Calculated properties

LiTl2SrBr5 (space group Cmc21) by r2SCAN+rVV10 -> field gradient Vzz (Li) 0.087 ×10²¹ V/m², field gradient's asymmetry (Li) 0.11, quadrupole coupling size (Li) 0.084 MHz, highest NQR line (Li) 0.042 MHz, field gradient Vzz (Sr) 2.35 ×10²¹ V/m², field gradient's asymmetry (Sr) 0.22
PuBr2Cl5 (space group C2/m) by r2SCAN+rVV10 -> field gradient Vzz (Br) 106 ×10²¹ V/m², field gradient's asymmetry (Br) 0.08, quadrupole coupling size (Br) 788 MHz, highest NQR line (Br) 394 MHz
Y2MgCu4Ga3 (space group P-4m2) by r²SCAN -> field gradient Vzz (Y) 3.67 ×10²¹ V/m², field gradient's asymmetry (Y) 0.65, field gradient Vzz (Mg) -0.34 ×10²¹ V/m², field gradient's asymmetry (Mg) 0.00, quadrupole coupling size (Mg) 1.62 MHz, highest NQR line (Mg) 0.485 MHz
Cu2RhO2(SeO4) (space group C2/c) by r2SCAN+U -> field gradient Vzz (Cu) 6.99 ×10²¹ V/m², field gradient's asymmetry (Cu) 0.71, quadrupole coupling size (Cu) 37.2 MHz, highest NQR line (Cu) 20.1 MHz, field gradient Vzz (Rh) -1.78 ×10²¹ V/m², field gradient's asymmetry (Rh) 0.23
Sc2FeGeC (space group P4/mmm) by r²SCAN -> field gradient Vzz (Sc) -8.89 ×10²¹ V/m², field gradient's asymmetry (Sc) 0.15, quadrupole coupling size (Sc) 47.3 MHz, highest NQR line (Sc) 10.1 MHz, field gradient Vzz (Fe) -9.42 ×10²¹ V/m², field gradient's asymmetry (Fe) 0.16
Sc5Ga2Al (space group I4/mcm) by r²SCAN -> field gradient Vzz (Ga) 3.97 ×10²¹ V/m², field gradient's asymmetry (Ga) 0.78, quadrupole coupling size (Ga) 16.4 MHz, highest NQR line (Ga) 9.01 MHz, field gradient Vzz (Al) 0.51 ×10²¹ V/m², field gradient's asymmetry (Al) 0.00
Y3NiIr2Al3 (space group P-62m) by r²SCAN -> field gradient Vzz (Y) -5.60 ×10²¹ V/m², field gradient's asymmetry (Y) 0.10, field gradient Vzz (Ni) -2.31 ×10²¹ V/m², field gradient's asymmetry (Ni) 0.00, quadrupole coupling size (Ni) 9.07 MHz, highest NQR line (Ni) 4.53 MHz
CoPtSn4 (space group R-3m) by r²SCAN -> field gradient Vzz (Co) -0.50 ×10²¹ V/m², field gradient's asymmetry (Co) 0.00, quadrupole coupling size (Co) 5.11 MHz, highest NQR line (Co) 1.10 MHz
BaSrNi2 (space group Amm2) by r²SCAN -> field gradient Vzz (Ba) -6.56 ×10²¹ V/m², field gradient's asymmetry (Ba) 0.70, quadrupole coupling size (Ba) 37.4 MHz, highest NQR line (Ba) 20.2 MHz, field gradient Vzz (Sr) -5.03 ×10²¹ V/m², field gradient's asymmetry (Sr) 0.29
HfCrAl (space group Imma) by r²SCAN -> field gradient Vzz (Hf) 2.52 ×10²¹ V/m², field gradient's asymmetry (Hf) 0.70, quadrupole coupling size (Hf) 205 MHz, highest NQR line (Hf) 41.7 MHz, field gradient Vzz (Cr) 1.66 ×10²¹ V/m², field gradient's asymmetry (Cr) 0.10
BaSr6Ca (space group Pm-3) by r²SCAN -> field gradient Vzz (Ba) 0.00 ×10²¹ V/m², field gradient Vzz (Sr) 4.41 ×10²¹ V/m², field gradient's asymmetry (Sr) 0.33, quadrupole coupling size (Sr) 32.5 MHz, highest NQR line (Sr) 5.38 MHz, field gradient Vzz (Ca) 0.00 ×10²¹ V/m²
Fr2LiGa3F12 (space group R-3m) by r²SCAN -> field gradient Vzz (Ga) -9.32 ×10²¹ V/m², field gradient's asymmetry (Ga) 0.00, quadrupole coupling size (Ga) 38.5 MHz, highest NQR line (Ga) 19.3 MHz
Cs2VF4 (space group I4/mmm) by r2SCAN+U -> field gradient Vzz (Cs) 1.82 ×10²¹ V/m², field gradient's asymmetry (Cs) 0.00, quadrupole coupling size (Cs) 0.151 MHz, highest NQR line (Cs) 0.032 MHz, field gradient Vzz (V) -2.77 ×10²¹ V/m², field gradient's asymmetry (V) 0.00
K2Co2PdO6 (space group C2/m) by r2SCAN+U -> field gradient Vzz (K) -5.79 ×10²¹ V/m², field gradient's asymmetry (K) 0.04, quadrupole coupling size (K) 8.44 MHz, highest NQR line (K) 4.22 MHz, field gradient Vzz (Co) -0.86 ×10²¹ V/m², field gradient's asymmetry (Co) 0.12
Ti4NiIr3 (space group I4/mmm) by r²SCAN -> field gradient Vzz (Ti) -0.70 ×10²¹ V/m², field gradient's asymmetry (Ti) 0.51, quadrupole coupling size (Ti) 4.18 MHz, highest NQR line (Ti) 0.872 MHz, field gradient Vzz (Ni) -1.55 ×10²¹ V/m², field gradient's asymmetry (Ni) 0.00
MgRu2Sb2 (space group I4/mmm) by r²SCAN -> field gradient Vzz (Mg) -0.73 ×10²¹ V/m², field gradient's asymmetry (Mg) 0.00, quadrupole coupling size (Mg) 3.49 MHz, highest NQR line (Mg) 1.05 MHz, field gradient Vzz (Ru) -0.41 ×10²¹ V/m², field gradient's asymmetry (Ru) 0.00